Calculated properties

bare W(110), C atom (bonded to 2 H and 2 C, and to W of the surface) of intact adsorbed butanal, coverage 0.88 per nm² | r2SCAN on r2SCAN+rVV10 geometries | ground-state Bader charge of C 0.00 e | Bader atomic charge q(C) in the core-hole final state, hole charge counted -1.08 e | Bader electrons gained by the adsorbate upon core-hole creation (overestimates the charge transfer) 0.54
reaction Ru(CH3C(CH2)CHC(CH2)CH2)(dmpd)* → Ru(dmpd)* + CH3C(CH2)CHC(CH2)CH2* on Ru(10-15), dmpd: 2,4-dimethylpentadienyl | rev-vdW-DF2 (remark: this method puts whole depositions too far uphill) | reaction energy for separately adsorbed reactants and products -0.89 eV